Simulation summary

Calculations on the second saddle point for aqueous scission of the Si-C bond in Si(OH)₃-CH₃ by the OH⁻ anion (low-k SiCOH cluster model) (2 further explicit waters, etchant at 1 mol/L, associative path; at this point: Si-C breaks and H transfer) with ωB97M-V/SMD//B3LYP-D4 yield a WBI(Si–C_leaving) of 0.19, an intrinsic atomic orbital (IAO) charge on the Si center of 1.88 e and an IAO partial charge of the leaving carbon atom of -1.07 e.

Calculations on the second transition state in the aqueous cleavage of the Si-C bond of Si(OH)2F-CH3 (a cluster model of a low-k organosilicate) by OH⁻ with N(CH3)4⁺ (3 further explicit waters, etchant at 1 mol/L, its parts already together, associative path; at this point: Si-C breaks and H transfer) with ωB97M-V/SMD//B3LYP-D4 yield a WBI(Si–C_leaving) of 0.21, an intrinsic atomic orbital (IAO) charge on the Si center of 1.93 e and an IAO partial charge of the leaving carbon atom of -1.00 e.

Calculations on the intermediate in the aqueous cleavage of the Si-C bond of Si(OH)3-C6H5 (a cluster model of a low-k film, as made or after a plasma) by F⁻ (3 further explicit waters, etchant at 1 mol/L, associative path; at this point: adduct) with ωB97M-V/SMD//B3LYP-D4 yield a WBI(Si–C_leaving) of 0.69, an intrinsic atomic orbital (IAO) charge on the Si center of 1.81 e, an IAO partial charge of the leaving carbon atom of -0.42 e and a Wiberg index of the Si–F bond just formed of 0.44.

With ωB97M-V/SMD//B3LYP-D4, we obtain for the second transition state in the aqueous cleavage of the Si-C bond of Si(CH3)(OH)2-CH3 (a cluster model of a low-k organosilicate) by F⁻ (3 further explicit waters, etchant at 1 mol/L, associative path; at this point: Si-C breaks and H transfer) a WBI(Si–C_leaving) of 0.21, an intrinsic atomic orbital (IAO) charge on the Si center of 1.82 e and an IAO partial charge of the leaving carbon atom of -1.00 e.

With ωB97M-V/SMD//B3LYP-D4, we obtain for the first transition state in aqueous cleavage of the Si-C bond of Si(OH)₃-CH₃ (cluster model of a low-k organosilicate) by HF (4 further explicit waters, etchant at 1 mol/L, associative path; at this point: Si-F forms and 2 H transfers) a WBI(Si–C_leaving) of 0.78, an intrinsic atomic orbital (IAO) charge on the Si center of 1.82 e, an IAO partial charge of the leaving carbon atom of -0.93 e and a Wiberg bond index of the forming Si–F bond of 0.39.

Calculations on the second transition state in the aqueous cleavage of the Si-C bond of SiF3-CH2CH2SiH3 (a cluster model of SiC or SiCO) by F⁻ (3 further explicit waters, etchant at 1 mol/L, associative path; at this point: Si-C breaks and H transfer) with ωB97M-V/SMD//B3LYP-D4 yield a WBI(Si–C_leaving) of 0.35, an intrinsic atomic orbital (IAO) charge on the Si center of 1.97 e and an IAO partial charge of the leaving carbon atom of -0.71 e.